{"compound": "Sr2Mg4Ag3Zn", "space_group": "P-4m2, No. 115", "method": "r2SCAN meta-GGA", "imaginary part of the dielectric constant due to interband transitions at 3 eV": 2.3, "imaginary part of the dielectric constant due to interband transitions at 5 eV": 2.4}
{"compound": "Nb5W4Mn", "space_group": "P4/mmm, No. 123", "method": "r2SCAN meta-GGA", "imaginary part of the dielectric constant due to interband transitions at 3 eV": 20, "imaginary part of the dielectric constant due to interband transitions at 5 eV": 21}
{"compound": "La4RhPtAu2", "space_group": "P2/m, No. 10", "method": "r2SCAN meta-GGA", "imaginary part of the dielectric constant due to interband transitions at 0.5 eV": 37, "imaginary part of the dielectric constant due to interband transitions at 0.75 eV": 21, "imaginary part of the dielectric constant due to interband transitions at 1 eV": 27, "imaginary part of the dielectric constant due to interband transitions at 1.25 eV": 34, "imaginary part of the dielectric constant due to interband transitions at 1.5 eV": 37, "imaginary part of the dielectric constant due to interband transitions at 2 eV": 12}
{"compound": "Pd3Au2Ga8", "space_group": "Cmmm, No. 65", "method": "r2SCAN meta-GGA", "imaginary part of the dielectric constant due to interband transitions at 3 eV": 12, "imaginary part of the dielectric constant due to interband transitions at 5 eV": 5.3}
{"compound": "ZnTi2Se4", "space_group": "Fd-3m, No. 227", "method": "r2SCAN meta-GGA", "imaginary part of the dielectric constant due to interband transitions at 3 eV": 6.4, "imaginary part of the dielectric constant due to interband transitions at 5 eV": 11}
{"compound": "La3MgPd2", "space_group": "P4/mmm, No. 123", "method": "r2SCAN meta-GGA", "imaginary part of the dielectric constant due to interband transitions at 3 eV": 8.8, "imaginary part of the dielectric constant due to interband transitions at 5 eV": 8.0}
{"compound": "LaMgTl", "space_group": "P-62m", "method": "r2SCAN meta-GGA", "imaginary part of the dielectric constant due to interband transitions at 3 eV": 9.6, "imaginary part of the dielectric constant due to interband transitions at 5 eV": 6.3}
{"compound": "HfRhSn", "space_group": "P-62m, No. 189", "method": "r2SCAN meta-GGA", "imaginary part of the dielectric constant due to interband transitions at 3 eV": 18, "imaginary part of the dielectric constant due to interband transitions at 5 eV": 12}